DFT results

ion-pair production in the gas phase (e + TaH2F2 → TaHF2⁺ + H⁻ + e)
functional: B2GP-PLYP-D3(BJ)//ωB97X-D3(BJ)
remark: not checked against measurements
thermochemical threshold at 0 K: 10.59 eV

gas-phase dissociative ionization e⁻ + SiMe(OEt)2 → SiMe(OEt) + OEt⁺ (rearranged) + 2 e⁻
functional: PBE0-D3(BJ)//ωB97X-D3(BJ)
remark: not checked against measurements
thermochemical threshold at 0 K: 9.69 eV

gas-phase dissociative electron attachment e⁻ + GeMe(NH2) → GeMe⁻ + NH2
functional: ωB97M-V//ωB97X-D3(BJ)
remark: not checked against measurements
thermochemical threshold at 0 K: 3.05 eV

the gas-phase dissociative electron attachment e⁻ + NbO(OH) → Nb(OH) + O⁻
functional: ωB97M-V//ωB97X-D3(BJ)
remark: not checked against measurements
thermochemical threshold at 0 K: 5.91 eV

gas-phase dissociative electron attachment e⁻ + SiMe3(SMe) → SiMe3 + SMe⁻
functional: r²SCAN-D4//ωB97X-D3(BJ)
remark: not checked against measurements
thermochemical threshold at 0 K: 1.95 eV

dissociative attachment of a free electron to TaHCl4 (gas phase, products TaCl4⁻ and H)
functional: r²SCAN-D4//ωB97X-D3(BJ)
remark: not checked against measurements; a ground state's spin is unsure
thermochemical threshold at 0 K: 0.79 eV

the gas-phase dissociative ionization e⁻ + B2Br4 → BBr2BBr⁺ + Br + 2 e⁻, parent molecule: diboron tetrabromide
functional: B2GP-PLYP-D3(BJ)//ωB97X-D3(BJ)
remark: not checked against measurements
thermochemical threshold at 0 K: 11.28 eV

gas-phase dissociative electron attachment e⁻ + ZnCl(OtBu) → Zn(OtBu)⁻ + Cl
functional: PBE0-D3(BJ)//ωB97X-D3(BJ)
remark: not checked against measurements
thermochemical threshold at 0 K: 2.82 eV

the gas-phase dissociative electron attachment e⁻ + C2F5I → CF3CFI⁻ + F, parent molecule: pentafluoroiodoethane
functional: PBE0-D3(BJ)//ωB97X-D3(BJ)
remark: not checked against measurements
thermochemical threshold at 0 K: 2.65 eV

gas-phase dissociative electron attachment e⁻ + SeH(OiPr) → SeH⁻ + OiPr
functional: CCSD(T)//ωB97X-D3(BJ)
remark: not checked against measurements
thermochemical threshold at 0 K: 0.15 eV

gas-phase electron-impact dissociative ionization e + TiF(OH)3 → TiF(OH)2⁺ + OH + 2e
functional: ωB97M-V//ωB97X-D3(BJ)
remark: not checked against measurements
thermochemical threshold at 0 K: 12.43 eV

gas-phase dissociative electron attachment e⁻ + InMe2(SiH3) → InMe(SiH3)⁻ + CH3
functional: r²SCAN-D4//ωB97X-D3(BJ)
remark: not checked against measurements
thermochemical threshold at 0 K: 0.83 eV

electron-induced loss of a singly charged oxygen cation from gas-phase TeOF leaving neutral TeF and 2 free electrons
functional: CCSD(T)//ωB97X-D3(BJ)
remark: not checked against measurements
thermochemical threshold at 0 K: 17.43 eV

As–Cl bond scission on electron attachment to gas-phase AsCl giving As⁻ and neutral Cl
functional: CCSD(T)//ωB97X-D3(BJ)
remark: not checked against measurements
thermochemical threshold at 0 K: 2.26 eV

electron-induced loss of a singly charged hydrogen cation from gas-phase H2Se leaving neutral SeH and 2 free electrons
functional: PBE0-D3(BJ)//ωB97X-D3(BJ)
remark: not checked against measurements
thermochemical threshold at 0 K: 16.87 eV

gas-phase dissociative ionization e⁻ + BCl2(SMe) → BCl2⁺ + SMe + 2 e⁻
functional: B2GP-PLYP-D3(BJ)//ωB97X-D3(BJ)
remark: not checked against measurements
thermochemical threshold at 0 K: 11.69 eV